{"compound": "4H-SiC", "system": "point defect Mn_Si, 4H polytype, quasi-cubic Si site, q = -1, spin moment 4 μB, defect density 1e20 cm⁻³, without phonon-carrier scattering", "method": "r2SCAN + T-matrix and Boltzmann transport", "remark": "this method missed its lab check on dopants that give free carriers; leaves out scattering by the defect's spin or reorientation; rough, as its electronic state depends on the k-points; sensitive to a small gap between the defect's levels", "mean phonon-defect scattering rate from the mass change alone (2 THz) [ns⁻¹]": 0.070, "mean phonon-defect scattering rate from the mass change alone (3 THz) [ns⁻¹]": 0.41, "mean phonon-defect scattering rate from the mass change alone (4 THz) [ns⁻¹]": 1.6, "mean phonon-defect scattering rate from the mass change alone (6 THz) [ns⁻¹]": 18, "mean phonon-defect scattering rate from the mass change alone (8 THz) [ns⁻¹]": 100, "mean phonon-defect scattering rate from the mass change alone (12 THz) [ns⁻¹]": 42}